| formula | space group | case | functional | remark | result |
|---|---|---|---|---|---|
| trigonal ordered Mg0.25Zn0.75O | P3m1 | neutral Mg vacancy, (0001)-oriented, in-plane biaxial strain of -2%, supercell size 32 atoms | DFT-PBEsol | - | average outward movement of the atoms coordinating the defect site 0.168 Å; maximum change in position of a host atom 0.189 Å |
| monoclinic ordered Sb2Se1.5Te1.5(0 1 0) slab | C2/m | 8.3 Å thick layer | DFT-PBE | doubtful: it includes the strain energy of another functional's geometry | surface energy 0.24 J/m2 |
| tetragonal NaAlSi | P4/nmm | substitutional Ga impurity at the Al site, 1-in-8 doping, with +0.75% equibiaxial strain parallel to (001) | BLYP | doubtful: it includes the strain energy of another functional's geometry | substitution energy E_sub 0.56 eV |
| monoclinic Si3CGe2 | Cm | - | DFT-r2SCAN | - | unit-cell edge length a 13.63 Å; unit-cell parameter b 3.602 Å; cell length c 8.607 Å; angle β between the conventional lattice vectors a and c 105.9 deg |